At the HSE06 level, C on Ga's site with added H near the interface of Al2O3 on GaN(0001) (1.3 Å into the GaN from interface 1, the Ga face, (0001), of GaN against Al2O3) (remark: one site in one model; not checked against measurements) shows a binding energy (positive if bound) relative to interstitial H 5.1 Å into the GaN, Fermi level at the CBM of GaN of 3.49 eV.